| crystal | space group | functional | mean distance from the Y site to its 6 nearest neighbours [Å] |
|---|---|---|---|
| MnY2Mg2S6 | C2/m | r2SCAN | 2.720 |